r2SCAN run on tetragonal MnPd2Pt9 (P4/mmm, no. 123) finished: K0 = 241 GPa